Simulation summary

crystal & functional & remark & hop frequency per pathway in the second easiest direction at 25 °C [s⁻¹] & hop frequency per pathway in the second easiest direction at 100 °C [s⁻¹] & hop frequency per pathway in the second easiest direction at 250 °C [s⁻¹] & hop frequency per pathway in the second easiest direction at 400 °C [s⁻¹] \\
\hline
Ru monomer on W(110) with a quarter of the first-layer atoms replaced by Sb & transition-state theory on PBEsol with r²SCAN+rVV10's prefactor & not checked against measurements; the adatom is metastable, as it's lower once it enters or rearranges the surface; the adatom is partly embedded, or the surface buckles under it; the added element's arrangement is assumed & 7.3e-12 & 4e-07 & 0.099 & 98 \\
single Au adatom on bare α-quartz SiO2(0001), closed by siloxane bridges & transition-state theory on PBEsol & the same calculation in r2SCAN+rVV10 missed its lab check on barriers; the prefactor is assumed, and may be tenfold off; only a scale, as the barrier is under 3 kT & 3.5e+12 & 4.9e+12 & 7.8e+12 & 1.1e+13 \\
isolated Cu adatom on Cu(110) biaxially compressed by 3% & transition-state theory on PBEsol with r²SCAN+rVV10's prefactor & not checked against measurements & 1.1e-08 & 0.00015 & 7.9 & 3200 \\
isolated Ti adatom on the bare AlN(101̄0) surface & transition-state theory on HSE06//r²SCAN+rVV10 with r²SCAN+rVV10's prefactor & the same calculation in r2SCAN+rVV10 missed its lab check on barriers; the adatom is metastable, as it's lower once it enters or rearranges the surface; assumes that the spin changes freely along the path & 3.1e-22 & 3.1e-15 & 2.9e-07 & 0.0077 \\